Simulation summary

Compound  Case  Theory  Remark  Result
polar Pca2₁ ZrO2 containing La on 6.25% of cation sites together with compensating O-site vacancies on 1.56% of O sites  (111) film, +2% biaxial strain, Zr30La2O63 SQS cell, single domain, axis 1 = long axis, axis 3 ∥ P (fluorite reference)  r²SCAN+rVV10  not checked against measurements  piezoelectric constant e33 -1.74 C/m²; piezoelectric constant e31 -2.95 C/m²; piezoelectric constant e32 -2.60 C/m²; piezoelectric constant e15 -0.40 C/m²; piezoelectric constant e24 0.71 C/m²
polar orthorhombic (Pca21) ZrO2 with N on 3.12% of the anion sites and compensating vacancies on 1.56% of the O sites  (111) film at +2% biaxial strain, Zr32O61N2 cell, single domain, axis 1 the long one and 3 along the polarization as counted from fluorite  PBEsol  not checked against measurements  piezoelectric constant e33 -1.14 C/m²; piezoelectric constant e31 -1.88 C/m²; piezoelectric constant e32 -1.69 C/m²; piezoelectric constant e15 -0.29 C/m²; piezoelectric constant e24 0.81 C/m²
polar Pca2₁ Hf0.5Zr0.5O2 containing Sr on 9.38% of cation sites together with compensating O-site vacancies on 4.69% of O sites  fully relaxed (zero stress), one Zr15Hf14Sr3O61 SQS realization, single ferroelectric domain, Voigt axes 1 ∥ long lattice vector and 3 ∥ P counted from fluorite  PBEsol  not checked against measurements  piezoelectric constant e33 -1.13 C/m²; piezoelectric constant e31 -0.48 C/m²; piezoelectric constant e32 -1.02 C/m²; piezoelectric constant e15 0.14 C/m²; piezoelectric constant e24 0.64 C/m²
w-GaN:Y with Y at 33.3% of cation sites  (0001)-oriented film at -3% biaxial strain, single Ga32Y16N48 special quasirandom structure, monodomain  LDA  not checked against measurements  piezoelectric constant e33 1.04 C/m²; piezoelectric constant e31 -0.86 C/m²; piezoelectric constant e15 -0.72 C/m²; piezoelectric constant e31,f of a clamped film -1.37 C/m²